DFT results

According to RPBE, Ni diffusion in bulk hcp Ru (remark: the same calculation in r2SCAN missed its lab check) has an activation energy including any defect formation of 4.52 eV.